DFT results

compound, space group, method, average volume per atom [Å3/atom]
cesium tin zinc telluride (Cs2SnZn2Te4), C2/m, PET-MAD-S 1.6 (machine-learned potential), 36.2